## Si at the Σ5 (001) twist grain boundary in bcc W, substituting for W, 1.99 solute atoms per nm²
PBEsol + Landauer transport results
remark: the same calculation in r2SCAN missed its lab check on pure metals' clean boundaries; may not be converged
change in specific resistance relative to the clean grain boundary: -0.36 fΩ m²
specific resistance: 1.53 fΩ m²
electron reflection coefficient R (mean): 59.7 %
Landauer conductance per unit area: 0.3890 ×10¹⁵ S/m²